Simulation summary

[rigid-ion Morse (force field)] ordered Ba0.5Sr0.5TiO3 in P4/mmm, [001] axis strained uniaxially by +1.6%: ΔE vs. the undeformed cell = 1.387 meV per atom, σ (uniaxial, tension positive) = 2.212 GPa
[SevenNet-l3i5 (machine-learned potential)] Heusler AuCuZn2 in Fm-3m, -1% uniaxial strain along [111]: ΔE vs. the undeformed cell = 0.285 meV per atom, σ (uniaxial, tension positive) = -0.631 GPa
[MACE-MPA-0 (machine-learned potential)] NbRu4MoC6 in P-6m2, +4.5% uniaxial strain along [0001], other dimensions held: ΔE vs. the undeformed cell = 38.99 meV per atom, σ (uniaxial, tension positive) = 27.30 GPa
[Vashishta (force field)] high quartz (SiO2), [0001] axis strained uniaxially by +1%: ΔE vs. the undeformed cell = 0.241 meV per atom, σ (uniaxial, tension positive) = 0.584 GPa
[Stillinger-Weber (force field)] CdZnSSe in P3m1, +0.5% biaxial strain in the (0001) plane: ΔE vs. the undeformed cell = 0.506 meV per atom, average of the two in-plane principal stresses (tension taken as positive) = 0.689 GPa
[DFT-LDA] MoSeTe, nanosheet, biaxially strained in plane by +1.5%: ΔE vs. the undeformed cell = 5.703 meV per atom, average in-plane stress (tensile positive) = 1.863 N/m
[DFT-LDA] CaMgAsI in Pmm2, +1.5% biaxial strain in the (001) plane: ΔE vs. the undeformed cell = 1.395 meV per atom, average of the two in-plane principal stresses (tension taken as positive) = 0.412 GPa
[PBE+D3(BJ)] W4S7Se in Pm, -1.6% biaxial strain in the (001) plane: ΔE vs. the undeformed cell = 8.803 meV per atom, average of the two in-plane principal stresses (tension taken as positive) = -4.980 GPa
[EAM (force field)] Fe5Co4Pd in P4/mmm, +1% biaxial strain in the (001) plane, other dimensions held (remark: doubtful: it relaxed to a cell whose proportions differ from the given one's by over 8%): ΔE vs. the undeformed cell = 2.784 meV per atom, average of the two in-plane principal stresses (tension taken as positive) = 3.729 GPa
[DFT (PBE)] mixed-valence perovskite CsAuI3, -1.2% (100) biaxial strain: ΔE vs. the undeformed cell = 0.619 meV per atom, average of the two in-plane principal stresses (tension taken as positive) = -0.181 GPa
[DFT (PBEsol)] BaSrZr2O6 in P4/mmm, -1% biaxial strain in the (001) plane: ΔE vs. the undeformed cell = 3.748 meV per atom, average of the two in-plane principal stresses (tension taken as positive) = -3.956 GPa
[Tersoff (force field)] CSi3 in P3m1, +1.2% (0001) biaxial strain: ΔE vs. the undeformed cell = 3.430 meV per atom, average of the two in-plane principal stresses (tension taken as positive) = 3.089 GPa
[MACE-MPA-0 (machine-learned potential)] ordered PbSe0.2Te0.8 in R-3m, [11-20] axis strained uniaxially by -3%: ΔE vs. the undeformed cell = 4.099 meV per atom, σ (uniaxial, tension positive) = -1.259 GPa
[PET-MAD-S 1.6 (machine-learned potential)] CsCl-type RuSi in Pm-3m, [001] axis strained uniaxially by -3%: ΔE vs. the undeformed cell = 14.25 meV per atom, σ (uniaxial, tension positive) = -12.51 GPa
[DFT-LDA] Ba2LaSbO6 in R-3, +1% (0001) biaxial strain: ΔE vs. the undeformed cell = 2.010 meV per atom, average of the two in-plane principal stresses (tension taken as positive) = 2.239 GPa
[DFT (PBEsol)] BaZnF4 in Cmc21, -0.5% uniaxial strain along [100]: ΔE vs. the undeformed cell = 0.090 meV per atom, σ (uniaxial, tension positive) = -0.392 GPa
[r2SCAN meta-GGA] zincblende HgSe in F-43m, +4.5% (001) biaxial strain: ΔE vs. the undeformed cell = 12.01 meV per atom, average of the two in-plane principal stresses (tension taken as positive) = 1.428 GPa
[r2SCAN meta-GGA] ordered In0.5Al1.5O3 in Cm, +2.4% (010) biaxial strain: ΔE vs. the undeformed cell = 13.44 meV per atom, average of the two in-plane principal stresses (tension taken as positive) = 8.598 GPa
[MACE-MPA-0 (machine-learned potential)] CoNi4Si10 in C2/m, -1% (001) biaxial strain: ΔE vs. the undeformed cell = 1.901 meV per atom, average of the two in-plane principal stresses (tension taken as positive) = -2.303 GPa
[DFT (PBE)] ordered Mg2Si0.5Ge0.5 in P4/mmm, [100] axis strained uniaxially by +3%: ΔE vs. the undeformed cell = 5.782 meV per atom, σ (uniaxial, tension positive) = 2.723 GPa
[SevenNet-0 (machine-learned potential)] Fe2Co3PtNi6 in Pm, +2% biaxial strain in the (010) plane: ΔE vs. the undeformed cell = 4.251 meV per atom, average of the two in-plane principal stresses (tension taken as positive) = 2.815 GPa
[MACE-MPA-0 (machine-learned potential)] ordered AlP0.75As0.25 in Cm, uniaxial [010] strain of -3.6%, laterally clamped: ΔE vs. the undeformed cell = 14.50 meV per atom, σ (uniaxial, tension positive) = -6.179 GPa
[DFT (PBE)] W2MoGe3Si3 in Cm, +1.5% (001) biaxial strain: ΔE vs. the undeformed cell = 8.607 meV per atom, average of the two in-plane principal stresses (tension taken as positive) = 6.277 GPa
[MACE-MPA-0+D3(BJ) (machine-learned potential)] Yb2SO in P4/mmm, -2% (001) biaxial strain: ΔE vs. the undeformed cell = 12.37 meV per atom, average of the two in-plane principal stresses (tension taken as positive) = -5.793 GPa